First-principles data

formula, symmetry, theory, remark, E_f [eV/atom]
rhombohedral AlCu2Sr2, R-3m, DFT (LDA), doubtful: it includes the strain energy of another functional's geometry, -0.16
rhombohedral NbTi4CN4, R3m, BEEF-vdW, doubtful: it includes the strain energy of another functional's geometry, -1.37